| Compound | Case | Theory | Remark | C_Q (e²qQ/h) of ¹⁷O [MHz] | Quadrupolar asymmetry |
|---|---|---|---|---|---|
| low-density a-InGaZnO4 model with ρ = 5.24 g·cm⁻³ | O atom (bonded to 2 In and 2 Zn at 1.98 to 2.19 Å), undefected host, quenched structure no. 2 | r2SCAN | such values missed their lab check; a learned potential made the glass | -2.09 | 0.50 |